First-principles data

Cu2Mg3S4 (R-3m) | PBEsol | heat of formation: -1.0 eV/atom
K2MgZrS4 (P2/m) | PBE | heat of formation: -1.5 eV/atom
CaHfO3 (R32) | r2SCAN | heat of formation: -3.6 eV/atom [observed: CaHfO3 (Pnma): formation enthalpy -433 kcal/mol (298 K)]
Rb2AuBi (Cmcm) | r2SCAN | heat of formation: -0.5 eV/atom
Hf2W2Re2Os (I4/mmm), no spin | r2SCAN | heat of formation: -0.4 eV/atom
LiLa(CN2)2 (P21/m) | r2SCAN | heat of formation: -0.9 eV/atom
ScIrH (P4/mmm) | r2SCAN | heat of formation: -0.8 eV/atom
AgGaP2Se6 (P-31c) | r2SCAN+D4 | heat of formation: -0.3 eV/atom